Computed values

* SrZnC2O6 in R-3, under biaxial strain of -0.75% in the (10-10) plane: BLYP strain energy Es -0.589 meV per atom, average of the two in-plane principal stresses (tension taken as positive) -0.798 GPa
* Heusler MnCo2Si in Fm-3m, -0.5% biaxial strain in the (001) plane: PET-OMat-S (machine-learned potential) strain energy Es 0.441 meV per atom, average of the two in-plane principal stresses (tension taken as positive) -1.206 GPa